Compound  Symmetry  Method  CBM effective mass [m0]
Y$_2$ScBN$_4$  Cm  PBE  0.47